When the first transition state in the aqueous cleavage of the Zn-O bond of Zn(OH)(H2O)2-OGa(OH)2(H2O) (a cluster model of an oxide of In, Ga, Zn or Sn, such as IGZO or ITO) by HF with H3O⁺ (3 further explicit waters, etchant at 1 mol/L, its parts already together, a path on which the metal first binds the new group; at this point: Zn-F forms) is calculated with ωB97M-V/SMD//B3LYP-D4, the Wiberg bond index of the Zn–O bond to the leaving group is 0.14.
We ran HSE06 on r2SCAN geometries on an O atom (bonded to 3 In and 1 Zn at 1.95 to 2.32 Å) in a-In–Ga–Zn–O with cation ratio In:Ga:Zn = 3:1:1 (pristine, quenched model 5) (remark: such values missed their lab check; a learned potential made the glass) and found that its C_Q(¹⁷O) is 2.83 MHz.
When a Cl atom (bonded to Si of the surface; one of 2 alike) of reacted Cl2 (split into 2 × Cl (on Si)) on bare Si₀.₅Ge₀.₅(100) in the p(2×2) buckled-dimer reconstruction (adsorbed at a surface density of 0.82 × 10¹⁴ per cm²) is calculated with HSE06 ΔSCF on r2SCAN+rVV10 geometries (remark: not checked against measurements; one random arrangement of the alloy; other products may be lower), the Cl 2p3/2 core-level shift (CLS) from Cl bonded to Cl in the free Cl₂ molecule is -4.36 eV.
We ran r2SCAN on an H atom (neighbours Ga at 1.51 Å (which has 3 O), In at 2.17 Å (6 O); nearest O at 2.13 and 2.40 Å) at an O vacancy with one H 3.3 Å away (charge 0; as H on metal; the missing O was bonded to 3 Ga; the metals nearest to the vacant site are Ga at 1.4 Å, Ga at 1.8 Å, Ga at 2.2 Å, Ga at 3.2 Å and Ga at 3.6 Å) in amorphous ternary oxide containing indium and gallium in a mole ratio of 1 to 5 (remark: not checked against measurements; a learned potential made the glass; this form is never the stable one in HSE06) and found that its isotropic hyperfine coupling a_iso(¹H) is 7.7 MHz, its ¹H hyperfine coupling tensor principal component (smallest in magnitude) is 6.3 MHz, its middle eigenvalue of the ¹H hyperfine matrix (ordered by magnitude) is 7.0 MHz and its largest-magnitude eigenvalue of the ¹H hyperfine matrix is 9.8 MHz.
When an In-on-Hf substitution neighboring a Lu-on-Hf substitution in monoclinic hafnium dioxide [P2₁/c, monoclinic] (net magnetization 0 μB (q = 0), 1 μB (q = -1)) is calculated with HISS (remark: one charge is never the lowest (negative U); this method missed its lab check), the E(0/-) - E_VBM is 2.17 eV and the E_CBM - E(0/-) is 4.40 eV.
When vacancy-type Frank partial with interstitial Si at its core, in cubic elemental silicon [Fd3̄m, cubic] (Burgers vector 1/3⟨111⟩, line along ⟨110⟩, fault plane (111), core structure: 5/7 ring, with every atom fourfold, one defect per 15.4 Å of line) is calculated with r2SCAN (remark: this method missed its lab check; may include the metastable core's own relaxation), the defect–dislocation binding energy at E_F = E_V + 0.15 eV, positive for attraction is 2.34 eV and the defect–dislocation binding energy at E_F = E_V + 0.54 eV, positive for attraction is 2.93 eV.
When a Mg-on-Al substitution neighboring an Y-on-Al substitution in w-aluminium nitride (charge 0, spin 1/2, about Cs symmetry, nucleus: Mg with 4 N at 1.98 to 2.12 Å, part of the defect, 2.12 Å from the atom with the most spin) is calculated with HSE06 (remark: the isotropic part lacks core polarization), the ²⁵Mg isotropic hyperfine coupling constant is 4.13 MHz and the ²⁵Mg axial hyperfine parameter b (A∥ = a + 2b) is -0.52 MHz.
When the reaction Cl* → Cl(g) (desorption of a radical) at a surface Ga atom on mixed-dimer (2×4) reconstruction of otherwise bare GaP(001) (with a bare neighbouring P atom, 2.36 nm² surface cell) is calculated with HSE06-D3(BJ)//r2SCAN+rVV10 (remark: not checked against measurements), the desorption reaction energy is 2.74 eV.
When an excess oxygen atom in a-Ru₈₀P₂₀ (averaged over supercells, no ZPE correction) is calculated with RPBE on rescaled r2SCAN geometries (remark: not checked against measurements; a most stable site has a host atom moved to another place, and a lower one may have been missed; a learned potential made the glass), the energy of solution per solute atom at the most favorable site with respect to gas-phase triplet O₂ is -0.20 eV.
We ran LDA on o-ZrO₂ (Pca2_1) anion-doped with Se on 3.12% of the anion sublattice (unclamped Zr₃₂O₆₂Se₂ supercell, homogeneous polarization inversion via centrosymmetric Pbcm, O shifting across the cation planes) (remark: the same calculation in r2SCAN+rVV10 missed its lab check; real films switch at far lower fields) and found that its forward-switching intrinsic E_c, from the steepest gradient of the energy–polarization path is 10.7 MV/cm and its intrinsic switching field from the maximum slope of the energy path, backward is 10.7 MV/cm.
We ran r2SCAN+rVV10 on BCl₃ on α-Al₂O₃(0001) after chlorination, with terminal Cl at 5.1/nm² and bridging OH at 5.1/nm² (coverage 0.73 × 10¹⁴ cm⁻², molecular state) and found that its shortest nonbonded Cl···Cl distance between adsorbate and surface is 3.76 Å and its largest change in B-Cl bond length on adsorption is 0.001 Å.
When SiHCl₃* scission to SiHCl₂* + Cl* on Si-terminated PtSi (011) (axis convention b < a < c) precovered by 15.8 Si nm⁻² (surface cell area 1.58 nm²) is calculated with rev-vdW-DF2 (remark: not checked against measurements; the surface itself rearranges; the layer rearranges into a lower form than its reference; the layer rearranges into a higher form than its reference, and a lower one may exist; the search may have missed a lower arrangement of the layer), the ΔE_rxn (species adsorbed separately) is -1.18 eV.
We ran harmonic transition-state theory on RPBE//rev-vdW-DF2 on the surface reaction HCHO_ads → CH₂_ads + O_ads on Rh(111) with 3.0 × 10¹⁴ cm⁻² of preadsorbed PF₃ (surface cell area 1.01 nm²) and found that its log10 of the forward rate constant in s⁻¹ at 200 °C is 1.8, its log10 of the forward rate constant in s⁻¹ at 300 °C is 3.8, its log10 of the forward rate constant in s⁻¹ at 400 °C is 5.2 and its log10 of the reverse rate coefficient in s⁻¹ per surface site at 300 °C, for unit coverages of the reacting species is 1.7.
When the reaction AsH2C(CH3)3(g) → AsHC(CH3)3* + H* (dissociative adsorption; AsHC(CH3)3 goes to the Ga atom and H to the P atom) at the two atoms of one dimer (bare Ga and bare P) on clean GaP(001)-2×4 mixed-dimer model (2.36 nm² supercell) is calculated with r2SCAN+rVV10 (remark: its k-points omit Γ, so the gap may be too wide), the position of the slab's highest filled level on the vacuum scale prior to the reaction step is -4.89 eV and the slab ε_LUMO referenced to the vacuum level (before reaction) is -3.41 eV.
We ran r2SCAN ΔSCF on r2SCAN+rVV10 geometries on a surface Cu atom (bonded to H and 9 Cu; level with the adsorbate-free surface's top heavy atom; one of 3 alike) beside reacted SiH3(OH) (split into H3OSi (on Cu) and H (on Cu)) on bare (111)-oriented copper surface (adsorbed at a surface density of 1.14 × 10¹⁴ per cm²) (remark: its lab check passed, but had no case like this; other products may be lower) and found that its Cu 2p3/2 core-level binding energy relative to E_F (calibrated against one experimental peak) is 932.68 eV, its XPS chemical shift of Cu 2p3/2 from the substrate component is -0.12 eV, its initial-state contribution to the Cu 2p3/2 core-level shift relative to the substrate peak is -0.19 eV and its Cu 2p3/2 XPS shift due to final-state effects, measured from the substrate's own peak is 0.07 eV.
We ran r2SCAN+rVV10 on one vanadium atom on free-standing graphene with a six-atom hole (one ring) whose 6 rim atoms each carry one fluorine atom (at its adsorption site) and found that its Bader charge on the V atom is 1.09 e, its Hirshfeld moment on V is 2.88 μB, its total spin moment of the cell is 3 μB, its shortest V–C interatomic distance is 1.93 Å and its shortest V–F interatomic distance is 2.10 Å.
When polar o-Hf₀.₅Zr₀.₅O₂ co-doped on the cation sublattice with La (6.25%) and W (3.12%) (fully relaxed, single Zr₁₅Hf₁₄La₂WO₆₄ SQS) is calculated with PBEsol (remark: not checked against measurements), the lattice constant a is 5.272 Å, the b-axis lattice parameter is 5.076 Å and the c lattice parameter is 5.095 Å.
We ran r2SCAN+rVV10//rev-vdW-DF2 on an acac adlayer on the Al-terminated (101̄1) surface of Ni₂Al₃ (1.93 nm² cell, acac: acetylacetonate) (remark: not checked against measurements; at best metastable in rev-vdW-DF2; a forced packing, past saturation) and found that its average formation energy per adsorbate at a coverage of 4.1 nm⁻², relative to gas-phase CH₄, H₂O and H₂ is 3.91 eV.
When a Hf-on-Ga substitution neighboring a Ga vacancy defect in β-gallia [C2/m, monoclinic] (on Ga bonded to 4 O at 1.84 Å on average and Ga bonded to 4 O at 1.84 Å on average, magnetization 1 μB per cell at charge -1 and 0 μB per cell at charge -2, not the lowest-energy form at charge -2) is calculated with HSE06 (remark: it has rearranged away from the named sites; one charge is never the lowest (negative U); such values missed their lab check), the Franck–Condon relaxation energy in charge state -1 after a vertical transition from charge state -2 is 1.14 eV, the Huang–Rhys factor in charge state -1, starting from the geometry of charge state -2 is 29, the effective phonon frequency ħΩ for charge state -1 in the -1/-2 configuration coordinate diagram is 33 meV, the Franck–Condon relaxation energy in charge state -2 after a vertical transition from charge state -1 is 1.33 eV, the Huang–Rhys factor in charge state -2, starting from the geometry of charge state -1 is 31 and the effective phonon frequency ħΩ for charge state -2 in the -1/-2 configuration coordinate diagram is 37 meV.
When a surface O atom (bonded to H and Zn, and to Sn of the adsorbate; donating an H bond to O; 0.6 Å above the adsorbate-free surface's top heavy atom) beside the adsorbed product of the step O-H* + SnMe(NMe2)3 → O-SnMe(NMe2)2* + HNMe2 on hydroxyl-terminated wurtzite ZnO(0001) with bridging OH at a surface density of 5.6 nm⁻² (adsorbed at a surface density of 0.92 × 10¹⁴ per cm²) is calculated with r2SCAN ΔSCF on r2SCAN+rVV10 geometries (remark: its lab check passed, but had no case like this; the slab has an unscreened polarization field; the product may have lower forms), the O 1s XPS shift due to final-state effects, measured from the substrate's own peak is 0.89 eV.
When the gas-phase dissociation ScCl₃(py) → ScCl₂(py) + Cl (py: pyridine) is calculated with B2GP-PLYP-D3(BJ)//ωB97X-D3(BJ) (remark: not checked against measurements), the 0 K bond dissociation energy is 5.37 eV.
We ran HSE06-D3(BJ)//r2SCAN+rVV10 on the etch step (*O)SiF3 + H(g) → *O• + SiHF3(g) (H• breaking the last Si-O back bond, from the Si side; once the site has reacted with 2 HF) on amorphous SiO₂ (4.1 F nm⁻²) (Si site, starting bonds (Å): F 1.56, F 1.57, F 1.57, O 1.60, cell 1.45 nm²) (remark: not checked against measurements; one patch of a glass that a learned potential made; one site of one small amorphous model; other bonds change too; the surface is metastable, as it has a lower form) and found that its energy change of reaction, separated reactants to products after desorption is 2.26 eV, its energy change from the separated reactants to the products as adsorbed, desorption not included is 1.78 eV and its desorption energy of the product molecule is 0.48 eV.
When the reaction Sr* + 2 F* + 2 HNMe2(g) → Sr vacancy + Sr(NMe2)2(g) + 2 HF(g) at a top Sr atom (originally bonded to 7 F) on SrF₂(111) (1.29 nm² surface cell) is calculated with RPBE//r2SCAN+rVV10 (remark: r2SCAN+rVV10 missed its lab check on which materials etch), the overall reaction energy per removed atom is 8.46 eV.
We ran r2SCAN+rVV10//rev-vdW-DF2 on NH2 adsorbed on Ru(0001) precovered with 1.3 cod per nm² (1.59 nm² cell, cod: 1,5-cyclooctadiene) (remark: the same calculation in rev-vdW-DF2 missed its lab check on clean surfaces) and found that its formation energy with NH₃(g) and H₂(g) as reference states is -0.65 eV.